Calculated properties

| Formula | Symmetry | Method | Reuss bulk modulus at 300 K by a learned potential [GPa] |
|---|---|---|---|
| LiHo2Al | Fm-3m | PET-OMat, Reuss's bound at 300 K (on a structure that the potential relaxed and DFT didn't) | 46 |
| BaRu4Sb12 | Im-3 | a learned potential, Reuss's bound at 300 K, on a structure that the potential relaxed and DFT didn't | 100.9 |